DFT results

Crystal & Space group & System & Theory & Remark & ²⁷Al principal hyperfine constant A$_{ii}$ (smallest in magnitude) [MHz] & Aluminum-27 A-tensor principal value ranked second by magnitude [MHz] & Largest-magnitude principal component of A(²⁷Al) [MHz] \\
\hline
α-Al$_{2}$O$_{3}$ & R$\bar{3}$c & C-Ge pair ($\mathrm{C_{Al}}$–$\mathrm{Ge_{Al}}$), charge +1, spin 1/2, about C3 symmetry, nucleus: Al with 6 O at 1.84 to 1.97 Å, 2.84 Å from the atom with the most spin, mean of 3 alike & DFT-HSE06 & the isotropic part lacks core polarization & 1.44 & 1.52 & 4.36 \\
Al1 N1 & - & Si-vacancy pair ($\mathrm{Si_{Al}}$–$\mathrm{V_{N}}$), charge -3, spin 1/2, about Cs symmetry, nucleus: Al with 3 N at 1.91 to 1.93 Å and 1 Si at 2.35 Å, 2.35 Å from the atom with the most spin & DFT-HSE06 & the isotropic part lacks core polarization & -26.0 & -29.8 & -31.1 \\